First-principles data

Task: estimate the a mean-field microkinetic model on optB88-vdW//rev-vdW-DF2 (worse than guessing on published processes) result for thermal ALD of Mo on Mo(111) from MoOCl4, then NH3 (doses: 10 Pa for 2 s then 100 Pa for 10 s, with 5 s purges) (remark: this model missed its lab check; saturation is unsure, as dense layers rebuild the surface; no growth of Mo, with solid MoN favoured; that may be false, as this functional puts deposition too far uphill).
Answer: net Mo growth per cycle (100 °C) 0.00 atoms/nm² and net Mo growth per cycle (200 °C) 0.00 atoms/nm²